LiIr3 (Imm2), Pd substituting for Ir (next to 8 Ir and 4 Li), 16.7% Pd
functional: PBEsol
lattice constant a: 2.668 Å
lattice constant b: 8.691 Å
lattice constant c: 4.655 Å
mean distance from the doped site to its 12 nearest neighbours: 2.669 Å
change in volume per atom: 0.160 %